Computed values

## InN4ScY2 (I4/mmm, no. 139), under an applied pressure of 6 GPa
DD-RSH-CAM results
computed minimum direct band gap: 1.713 eV